First-principles data

Formula	Symmetry	Theory	Remark	Result
SnMnPb2Br8	P2/m	r2SCAN+U+rVV10	-	b-axis hole mass mh,b 0.61 m0; hole effective mass at 16° from the normal to the ab plane 1.1 m0; hole effective mass at 16° from the a axis 3.7 m0
In2Cu2La	I4/mmm	r²SCAN	-	imaginary part of the interband dielectric function at 0.5 eV 39; imaginary part of the interband dielectric function at 0.75 eV 40; imaginary part of the interband dielectric function at 1 eV 31; imaginary part of the interband dielectric function at 1.25 eV 19; imaginary part of the interband dielectric function at 1.5 eV 13; imaginary part of the interband dielectric function at 2 eV 14
Y4CO3	P2/c	r²SCAN	-	λ at the reflectance dip 510 nm; reflectivity at the dip 7 %
Ag3LiO2	Ibam	r²SCAN	-	effective mass of electrons 1.10 m0
ZrSc2P3	Pnma	r²SCAN	-	average interband ε₂ between 800 and 2500 nm 9.7
Fe2Rb3S4	Pnma	r2SCAN+rVV10	-	net spin moment 0.00 μ_B/atom
C10H7BF2N2O2	P-1	r2SCAN+rVV10	-	electron DOS effective mass 6.5 m0; effective density of states in the conduction band at 300 K 4.1e+20 per cm³; splitting between the lowest and second-lowest conduction bands 0.23 eV; mh* 5.3 m0; valence-band density-of-states effective mass 7.9 m0; NV (300 K) 5.5e+20 per cm³
MgPd2Sn	P4/mmm	r²SCAN	-	Bader partial charge averaged over Mg sites 1.61 e; Bader partial charge averaged over Pd sites -0.98 e; Bader partial charge averaged over Sn sites 0.35 e
Zn4Au3Pt2	C2/m	r²SCAN	-	DOS at the Fermi level 0.22 per eV per atom
Ni16Mn3Cr3Si7	R3m	r²SCAN	-	electron occupation of the 3d subshell per chromium atom 5.0; EF-referenced center of mass of the occupied Cr 3d partial DOS -1.97 eV; electron occupation of the 3d subshell per manganese atom 5.5; EF-referenced center of mass of the occupied Mn 3d partial DOS -3.25 eV; electron occupation of the 3d subshell per nickel atom 8.9; EF-referenced center of mass of the occupied Ni 3d partial DOS -2.37 eV
Pt3Ni4V	I4/mmm	r²SCAN	-	bare intraband plasma frequency ħω_p 4.05 eV; minimum unscreened ħω_p over polarizations 3.41 eV; lowest plasmon energy 23.02 eV; −Re(ε)/Im(ε) at a wavelength of 633 nm 0.51; total solar absorptance of an opaque surface 27 %; visible transmittance T_vis at a film thickness of 10 nm 14 %
VBF5	C2/c	r2SCAN+U shifted to the HSE06 gap	-	direct absorption onset at α = 1 μm⁻¹ 5.73 eV; calculated onset energy in excess of the band gap Eg 1.33 eV; direct absorption onset at α = 10 μm⁻¹ 6.15 eV; linear absorption coefficient (direct transitions, 589 nm) 0.00 per μm; ideal solar cell efficiency for a 0.5 μm thick absorber with direct absorption only 0.0 %
Ga2PdRh4Fe	P4/mmm	r²SCAN	-	DOS at the Fermi level 0.40 per eV per atom
ordered Zr0.5Ti0.5S3	Pm	HSE	-	calculated direct gap Eg^dir 1.50 eV; calculated energy gap including spin-orbit interaction 1.47 eV
HgAg2SiSe2S2	C2	HSE	-	calculated band gap Eg 1.26 eV
MgTiTeO6	P-31c	r²SCAN	-	electron occupation of the 2p subshell per oxygen atom 5.0; normalized first moment of the occupied O 2p projected density of states about the VBM -2.24 eV
SrHg2	P6/mmm	r²SCAN	metallic, and in good metals electrons carry most of the heat	ratio of bulk to shear moduli (K/G) 2.38; speed of longitudinal sound waves 2.47 km s⁻¹; shear wave velocity 1.28 km s⁻¹; vm 1.43 km s⁻¹; θD 139 K; κL,min 0.30 W/(m K)
MgYRbTe3	Cmcm	r2SCAN+rVV10	-	volume 35.3 Å³/atom
Cr2CoRbO8	P-1	r2SCAN+U	-	E_above_hull 37 meV/atom; density ρ 3.58 g cm⁻³
SrNb3S6	P63/mcm	r²SCAN	-	volume-normalised absorption cross-section of a small spherical particle in water over 400–700 nm 6.8 μm²/μm³; volume-normalised absorption cross-section of a small spherical particle in water over 700–1350 nm 0.44 μm²/μm³
Ag2Pd4Ba3	C2/m	r²SCAN	-	volume-normalised absorption cross-section of a small spherical particle in water over 400–700 nm 21 μm²/μm³; volume-normalised absorption cross-section of a small spherical particle in water over 700–1350 nm 7.4 μm²/μm³
SnSe5	C2/m	r2SCAN+rVV10	-	stiffness coefficient c46 -0.6 GPa
ScAc2K3S6	C2/m	r2SCAN+rVV10	-	zz component of the Sc electric-field-gradient tensor in its principal axis system -0.26 ×10²¹ V/m²; η of the EFG at Sc 0.40; absolute value of the nuclear quadrupole coupling constant of scandium 1.36 MHz; frequency of the uppermost Sc NQR line 0.287 MHz; zz component of the Ac electric-field-gradient tensor in its principal axis system 17.9 ×10²¹ V/m²; η of the EFG at Ac 0.03
MgDy2Ge2	P4/mbm	r²SCAN	-	real part of the dielectric constant at a wavelength of 633 nm 12; imaginary part of the dielectric function at 633 nm 18